Simulation summary

Q: What does HSE06 hybrid DFT give for Ca2AgAu3In2 (P-4m2, no. 115)?
A: The V/N is 21.6 Å^3/atom.